Q: What does r2SCAN + a wind-force scattering model give for the jump of one solute Ag atom into a neighboring Cu vacancy in Cu in Fm-3m (2.53 Å jump with fractional vector 0, 0.5, 0.5) (remark: this method missed its lab check)?
A: The K (= Z*_w·ρ, j ∥ jump direction, negative along the electron flow) is -44 μΩ·cm.

Task: estimate the PBEsol + a wind-force scattering model result for the exchange of a solute Sb atom with a neighboring Ir vacancy in Ir (iridium) in Fm-3m (2.72 Å hop along (0, 0.5, 0.5) in fractional coordinates) (remark: the same calculation in r2SCAN missed its lab check; its sign is often wrong in transition metals).
Answer: K (= Z*_w·ρ, j ∥ jump direction, negative along the electron flow) 81 μΩ·cm

Task: estimate the RPBE + a wind-force scattering model result for the vacancy-mediated Si self-diffusion jump in NbSi2 (niobium disilicide) in P6222 (2.64 Å hop along (0.32, 0.63, 0) in fractional coordinates) (remark: the same calculation in r2SCAN missed its lab check; the calculated sign isn't robust; its sign is often wrong in transition metals).
Answer: K (= Z*_w·ρ, j ∥ jump direction, negative along the electron flow) 1 μΩ·cm

Task: estimate the RPBE + a wind-force scattering model result for the vacancy-mediated Si self-diffusion jump in Ta2Si (ditantalum silicide) in I4/mcm (2.53 Å hop along (0, 0, 0.5) in fractional coordinates) (remark: the same calculation in r2SCAN missed its lab check; the calculated sign isn't robust; its sign is often wrong in transition metals).
Answer: K (= Z*_w·ρ, j ∥ jump direction, negative along the electron flow) -4 μΩ·cm

Task: estimate the RPBE + a wind-force scattering model result for the exchange of a solute Sn atom with a neighboring Al vacancy in Al (aluminum) in Fm-3m (2.83 Å hop along (0, 0.5, 0.5) in fractional coordinates) (remark: the same calculation in r2SCAN missed its lab check).
Answer: K (= Z*_w·ρ, j ∥ jump direction, negative along the electron flow) -188 μΩ·cm

Q: What does r2SCAN + a wind-force scattering model give for the vacancy-mediated Mo self-diffusion jump in Al8Mo3 in C2/m (3.68 Å hop from Mo 2a to Mo 4i, jump vector (0.09, 0, -0.34) in fractional coordinates, β = 101°) (remark: this method missed its lab check; the scattering model may not suit this case; may be far off, as the crystal has few carriers; another atom leaves its site on the way; the calculated sign isn't robust; its sign is often wrong in transition metals)?
A: The K (= Z*_w·ρ, j ∥ jump direction, negative along the electron flow) is 612 μΩ·cm.

Task: estimate the RPBE + a wind-force scattering model result for the vacancy-mediated Al self-diffusion jump in ScAl in Pm-3m (3.37 Å hop along (1, 0, 0) in fractional coordinates) (remark: the same calculation in r2SCAN missed its lab check; the scattering model may not suit this case; may depend on the cell's size; the crystal distorts easily, so it may depend on the cell; its sign is often wrong in transition metals).
Answer: K (= Z*_w·ρ, j ∥ jump direction, negative along the electron flow) 109 μΩ·cm

Q: What does PBEsol + a wind-force scattering model give for the exchange of a solute V atom with a neighboring W vacancy in W (tungsten) in Im-3m (2.74 Å hop along (0.5, 0.5, 0.5) in fractional coordinates) (remark: the same calculation in r2SCAN missed its lab check; the calculated sign isn't robust; its sign is often wrong in transition metals)?
A: The K (= Z*_w·ρ, j ∥ jump direction, negative along the electron flow) is 48 μΩ·cm.

Task: estimate the RPBE + a wind-force scattering model result for the vacancy-mediated Mo self-diffusion jump in Mo5Si3 (pentamolybdenum trisilicide) in I4/mcm (Mo(4b) → Mo(4b) jump between equivalent sites, d = 2.45 Å, fractional displacement (0, 0, -0.5)) (remark: the same calculation in r2SCAN missed its lab check; its sign is often wrong in transition metals).
Answer: K (= Z*_w·ρ, j ∥ jump direction, negative along the electron flow) -232 μΩ·cm

Q: What does r2SCAN + a wind-force scattering model give for the vacancy-mediated Pd self-diffusion jump in PdSi (palladium monosilicide) in Pnma (2.88 Å hop along (-0.5, 0, 0.12) in fractional coordinates) (remark: this method missed its lab check; its sign is often wrong in transition metals)?
A: The K (= Z*_w·ρ, j ∥ jump direction, negative along the electron flow) is -148 μΩ·cm and the K (= Z_wind·ρ, j ∥ a, negative along the electron flow) is -118 μΩ·cm.

Task: estimate the PBEsol + a wind-force scattering model result for the vacancy-mediated Os self-diffusion jump in OsSi (osmium monosilicide) in Pm-3m (2.94 Å hop along (1, 0, 0) in fractional coordinates) (remark: the same calculation in r2SCAN missed its lab check; the scattering model may not suit this case; its sign is often wrong in transition metals).
Answer: K (= Z*_w·ρ, j ∥ jump direction, negative along the electron flow) -613 μΩ·cm

Task: estimate the PBEsol + a wind-force scattering model result for the jump of one host Al atom into a neighboring Al vacancy in Al3Zr in I4/mmm (2.95 Å jump with fractional vector 0, -0.5, -0.13, from the 4c Al site to the 4e Al site, D023 structure) (remark: the same calculation in r2SCAN missed its lab check; the scattering model may not suit this case; its sign is often wrong in transition metals).
Answer: K (= Z*_w·ρ, j ∥ jump direction, negative along the electron flow) -65 μΩ·cm

Task: estimate the RPBE + a wind-force scattering model result for the vacancy-mediated Si self-diffusion jump in VSi2 (vanadium disilicide) in P6222 (2.56 Å hop along (0.33, 0.65, 0) in fractional coordinates) (remark: the same calculation in r2SCAN missed its lab check; the calculated sign isn't robust; its sign is often wrong in transition metals).
Answer: K (= Z*_w·ρ, j ∥ jump direction, negative along the electron flow) -12 μΩ·cm

Q: What does r2SCAN + a wind-force scattering model give for the vacancy-mediated Al self-diffusion jump in Al3Sc (scandium trialuminide) in Pm-3m (2.89 Å hop along (0.5, 0.5, 0) in fractional coordinates) (remark: this method missed its lab check; its sign is often wrong in transition metals)?
A: The K (= Z*_w·ρ, j ∥ jump direction, negative along the electron flow) is -98 μΩ·cm.

Q: What does r2SCAN + a wind-force scattering model give for the vacancy-mediated Al self-diffusion jump in AuAl in P21/m (initial site Al 2e (first neighbor Au, 2.59 Å), final site equivalent by symmetry, jump distance 3.43 Å, fractional Δx = 0, Δy = -1, Δz = 0, lattice angle β = 92°) (remark: this method missed its lab check)?
A: The K (= Z*_w·ρ, j ∥ jump direction, negative along the electron flow) is -62 μΩ·cm.

Task: estimate the PBEsol + a wind-force scattering model result for the vacancy-mediated Si self-diffusion jump in Ru2Si in Pnma (3.25 Å hop along (0.4, -0.5, 0.2) in fractional coordinates) (remark: the same calculation in r2SCAN missed its lab check; its sign is often wrong in transition metals).
Answer: K (= Z*_w·ρ, j ∥ jump direction, negative along the electron flow) 157 μΩ·cm

Task: estimate the LAK + a wind-force scattering model result for the exchange of a solute Zn atom with a neighboring Ru vacancy in Ru (ruthenium) in P63/mmc (2.64 Å hop along (0.33, 0.67, 0.5) in fractional coordinates) (remark: the same calculation in r2SCAN missed its lab check; its sign is often wrong in transition metals).
Answer: K (= Z*_w·ρ, j ∥ jump direction, negative along the electron flow) 46 μΩ·cm

Q: What does r2SCAN + a wind-force scattering model give for the jump of one host Ag atom into a neighboring Ag vacancy in Ag in Fm-3m (2.9 Å jump with fractional vector 0, 0.5, 0.5) (remark: this method missed its lab check)?
A: The K (= Z*_w·ρ, j ∥ jump direction, negative along the electron flow) is -57 μΩ·cm.

Task: estimate the r2SCAN + a wind-force scattering model result for the vacancy-mediated Si self-diffusion jump in CaSi (calcium monosilicide) in Cmcm (3.9 Å hop along (0, 0, -1) in fractional coordinates) (remark: this method missed its lab check).
Answer: K (= Z*_w·ρ, j ∥ jump direction, negative along the electron flow) -412 μΩ·cm

Q: What does PBEsol + a wind-force scattering model give for the exchange of a solute Ni atom with a neighboring Rh vacancy in Rh (rhodium metal) in Fm-3m (2.69 Å hop along (0, 0.5, 0.5) in fractional coordinates) (remark: the same calculation in r2SCAN missed its lab check; not relaxed in its magnetic state; the calculated sign isn't robust; its sign is often wrong in transition metals)?
A: The K (= Z*_w·ρ, j ∥ jump direction, negative along the electron flow) is -16 μΩ·cm.

Q: What does r2SCAN + a wind-force scattering model give for the vacancy-mediated Pt self-diffusion jump in PtAl2 (platinum dialuminide) in Fm-3m (4.18 Å hop along (0, 0.5, 0.5) in fractional coordinates) (remark: this method missed its lab check; its sign is often wrong in transition metals; the jump passes through an intermediate minimum)?
A: The K (= Z*_w·ρ, j ∥ jump direction, negative along the electron flow) is -338 μΩ·cm.

Task: estimate the LAK + a wind-force scattering model result for the vacancy-mediated Si self-diffusion jump in Pd2Si (palladium silicide) in P-62m (Si(1b) → Si(1b) jump between equivalent sites, d = 3.5 Å, fractional displacement (0, 0, 1)) (remark: the same calculation in r2SCAN missed its lab check; the crystal distorts easily, so it may depend on the cell; may depend on the cell's size; another atom leaves its site on the way; its sign is often wrong in transition metals).
Answer: K (= Z*_w·ρ, j ∥ jump direction, negative along the electron flow) 55 μΩ·cm

Q: What does LAK + a wind-force scattering model give for the vacancy-mediated Rh self-diffusion jump in RhSi (rhodium silicide) in Pnma (2.84 Å hop along (-0.5, 0, -0.1) in fractional coordinates) (remark: the same calculation in r2SCAN missed its lab check; may be far off, as the crystal has few carriers; the calculated sign isn't robust; its sign is often wrong in transition metals)?
A: The K (= Z*_w·ρ, j ∥ jump direction, negative along the electron flow) is 5 μΩ·cm.

Task: estimate the PBEsol + a wind-force scattering model result for the jump of one host Ti atom into a neighboring Ti vacancy in Ti5Si3 in P63/mcm (3.16 Å jump with fractional vector 0, 0.25, 0.5, from the 6g Ti site to an equivalent one) (remark: the same calculation in r2SCAN missed its lab check; may be far off, as the crystal has few carriers; not relaxed in its magnetic state; its sign is often wrong in transition metals).
Answer: K (= Z*_w·ρ, j ∥ jump direction, negative along the electron flow) 108 μΩ·cm

Q: What does LAK + a wind-force scattering model give for the exchange of a solute Mo atom with a neighboring Nb vacancy in Nb (niobium) in Im-3m (2.86 Å hop along (0.5, 0.5, 0.5) in fractional coordinates) (remark: the same calculation in r2SCAN missed its lab check; its sign is often wrong in transition metals)?
A: The K (= Z*_w·ρ, j ∥ jump direction, negative along the electron flow) is 141 μΩ·cm.

Q: What does RPBE + a wind-force scattering model give for the vacancy-mediated Si self-diffusion jump in NiSi (nickel monosilicide) in Pnma (3.16 Å hop along (-0.5, 0, 0.33) in fractional coordinates) (remark: the same calculation in r2SCAN missed its lab check; its sign is often wrong in transition metals)?
A: The K (= Z*_w·ρ, j ∥ jump direction, negative along the electron flow) is -41 μΩ·cm.

Task: estimate the PBEsol + a wind-force scattering model result for the vacancy-mediated Ni self-diffusion jump in Ni2Al3 in P-3m1 (4.01 Å hop along (1, 1, 0) in fractional coordinates) (remark: the same calculation in r2SCAN missed its lab check; its sign is often wrong in transition metals; the jump passes through an intermediate minimum).
Answer: K (= Z*_w·ρ, j ∥ jump direction, negative along the electron flow) -327 μΩ·cm

Q: What does PBEsol + a wind-force scattering model give for the jump of one solute Cu atom into a neighboring Mo vacancy in Mo in Im-3m (2.73 Å jump with fractional vector 0.5, 0.5, 0.5) (remark: the same calculation in r2SCAN missed its lab check; its sign is often wrong in transition metals)?
A: The K (= Z*_w·ρ, j ∥ jump direction, negative along the electron flow) is -41 μΩ·cm.

Task: estimate the PBEsol + a wind-force scattering model result for the vacancy-mediated Si self-diffusion jump in W5Si3 (pentatungsten trisilicide) in I4/mcm (2.47 Å hop between equivalent Si 4a sites, jump vector (0, 0, -0.5) in fractional coordinates) (remark: the same calculation in r2SCAN missed its lab check; its sign is often wrong in transition metals).
Answer: K (= Z*_w·ρ, j ∥ jump direction, negative along the electron flow) 25 μΩ·cm

Task: estimate the PBEsol + a wind-force scattering model result for the vacancy-mediated Al self-diffusion jump in Al2Lu in Fd-3m (2.72 Å hop along (0.25, 0, 0.25) in fractional coordinates) (remark: the same calculation in r2SCAN missed its lab check; its sign is often wrong in transition metals).
Answer: K (= Z*_w·ρ, j ∥ jump direction, negative along the electron flow) -179 μΩ·cm

Task: estimate the r2SCAN + a wind-force scattering model result for the exchange of a solute Ni atom with a neighboring Au vacancy in Au (gold) in Fm-3m (2.92 Å hop along (0, 0.5, 0.5) in fractional coordinates) (remark: this method missed its lab check; rough, as its electronic state may switch along the path; two electronic states nearly tie, and the other would give another value; not relaxed in its magnetic state).
Answer: K (= Z*_w·ρ, j ∥ jump direction, negative along the electron flow) -48 μΩ·cm

Task: estimate the RPBE + a wind-force scattering model result for the exchange of a solute Cr atom with a neighboring Ta vacancy in Ta (tantalum) in Im-3m (2.86 Å hop along (0.5, 0.5, 0.5) in fractional coordinates) (remark: the same calculation in r2SCAN missed its lab check; the functionals differ widely; its sign is often wrong in transition metals).
Answer: K (= Z*_w·ρ, j ∥ jump direction, negative along the electron flow) 78 μΩ·cm